MACE-MPA-0 (machine-learned potential) run on Ni4PtGe (No. 187) finished: c44 = 16.18 GPa, ν (Hill average) = 0.418, longitudinal acoustic velocity (polycrystalline average) = 4.573 km/s, transverse sound velocity vt of the polycrystalline aggregate = 1.719 km/s, θD from the mean sound velocity = 250.6 K
SevenNet-l3i5 (machine-learned potential) run on HfZr2TiO8 (No. 82), +0.5% equibiaxial strain in (110) finished: volume per atom = 11 Å3/atom